Calculated properties

Task: estimate the rev-vdW-DF2 result for the reaction Mo((CH3)3CN)2(N(CH3)2)* → Mo((CH3)3CN)(N(CH3)2)* + (CH3)3CN* on Mo/Si-terminated tetragonal MoSi2(110) (remark: this method puts whole depositions too far uphill).
Answer: reaction energy E_rxn, non-interacting separate adsorbates -0.82 eV

Q: What does DFT-r2SCAN give for niobium trialuminide (NbAl3) [I4/mmm] (Al3Ti-type structure)?
A: The QB of Al (8 Al + 4 Nb neighbours) is 0.15 e.